With r2SCAN+U, we obtain for Ni3O24P6Sn2Ti (R3, no. 146) a computed minimum direct band gap of 2.64 eV and a computed band gap in the presence of spin-orbit coupling of 2.53 eV.
With DFT-r2SCAN, we obtain for MgTe2Zn (P3m1, no. 156) a non-SOC r2SCAN band gap of 1.87 eV.
With DFT-r2SCAN, we obtain for AgLiSb2Se4 (P2/m, no. 10) a minimum Li–Se interatomic distance of 2.84 Å, a minimum Ag–Se interatomic distance of 2.85 Å and a minimum Sb–Se interatomic distance of 2.88 Å.
With r2SCAN+rVV10, we obtain for Br6NaScSn (P-31c, no. 163) a modulus of the bromine nuclear quadrupole coupling e²Qq/h of 137 MHz and a frequency of the uppermost Br NQR line of 73.1 MHz.
Calculations on Ba2BiO6Rh (Fm-3m, no. 225) with DFT-r2SCAN yield a main component V_zz of the EFG tensor at Ba of 0.00 ×10²¹ V/m², a main component V_zz of the EFG tensor at Bi of 0.00 ×10²¹ V/m², a main component V_zz of the EFG tensor at Rh of 0.00 ×10²¹ V/m², a main component V_zz of the EFG tensor at O of 10.2 ×10²¹ V/m², a quadrupole asymmetry parameter for oxygen of 0.00 and a modulus of the oxygen nuclear quadrupole coupling e²Qq/h of 6.33 MHz.
With DFT-r2SCAN, we obtain for Li2Np2S6V (C2/m, no. 12) a minimum V–S interatomic distance of 2.51 Å, a minimum Li–S interatomic distance of 2.61 Å and a minimum Np–S interatomic distance of 2.68 Å.
With r2SCAN+rVV10, we obtain for AgI4NaSr (Imma, no. 74) a computed lowest direct energy gap with spin–orbit effects of 2.77 eV.
Calculations on AuF8Rb3 (P63mc, no. 186) with DFT-r2SCAN yield a V/N of 18.1 Å3/atom.
Calculations on BLa2Li2Rh4 (I4/mmm, no. 139) with DFT-r2SCAN yield a plasma frequency ω_p of 3.95 eV, an RMS Fermi velocity of 6.82 ×10⁵ m/s, a ρ_0λ product of 22.5 ×10⁻¹⁶ Ω m², a smallest intraband plasma frequency of 3.37 eV, a maximum plasma energy ħω_p of 4.21 eV and a ρλ along the most favorable axis of 20.0 ×10⁻¹⁶ Ω m².
Calculations on F8Li2Np (I4/mmm, no. 139) with DFT-r2SCAN yield a magnetic moment at the Np site of 0.94 μ_B.
With DFT-r2SCAN, we obtain for InSr4Zn3 (Pmm2, no. 25) an average Bader charge of Sr of 1.26 e, an average Bader charge of Zn of -1.21 e and an average Bader charge of In of -1.41 e.
With DFT-r2SCAN, we obtain for Na2S4SbSc (Imma, no. 74) a minimum Sc–S interatomic distance of 2.62 Å, a minimum Sb–S interatomic distance of 2.73 Å and a minimum Na–S interatomic distance of 2.81 Å.